Ta3Se2 [I4/mmm] | r2SCAN+rVV10 | bulk modulus 80 GPa